Ta3Ga [Cmcm, no. 63]; PET-OMAD-S (machine-learned potential); B0 179 GPa
PdAuSn8 [C222, no. 21], 1 + 1 superlattice; r2SCAN meta-GGA; E_form -0.1 eV per atom